Compound, Space group, Functional, "Share of the other modes' expansion at 300 K that stiffening modes cancel, by r2SCAN [%]"
BaCu2S2, I4/mmm, r2SCAN meta-GGA, 0.0